First-principles data

- In2Ga3N5 (space group I-4m2), As substituting for N (site 2 of 3), 1 in 25: r²SCAN energy of substitution 1.9 eV
- Mg₃PdAl₃Sn₂ (space group P-62m, #189): vdW-DF3-opt2 formation energy per atom -0.3 eV atom⁻¹
- Au₁₂AgIn₃ (space group Amm2, #38): HSE12s DOS within ~0.4 eV of EF 0.248 states/eV per atom
- KLiTe (space group P4/nmm): r²SCAN+D3(BJ) electron effective mass m* 0.27 m₀
- Pb₂SnS₂Se (space group Pm, #6), Vac(Pb)⁰ center (site 3 of 4), 24-atom supercell, referenced to the pure elements: HSE06 (remark: doubtful: it includes the strain energy of another functional's geometry) defect formation enthalpy ΔHf 1.7 eV
- Ni₅Si, film, in (010) orientation,, ~11 Å thick, outermost Ni replaced by Co: PBEsol average nearest-neighbor distance 2.379 angstrom, vertical height h between the lowest and highest atoms 9.585 angstrom, distance from a substituted site to the nearest host atom in the film 2.336 angstrom
- Bi₂Sb₂S₃Se₃ (space group Pmc2₁, #26), 2D form, 2 layers thick: SevenNet-0+D3(BJ) (machine-learned potential) cleaving energy 0.6 J/m²
- Hf₅TaC₆ (space group C2/m, #12), (010) slab, film thickness 9.7 Å: HSEsol (remark: doubtful: it includes the strain energy of another functional's geometry) surface energy per unit area 4.0 J/m²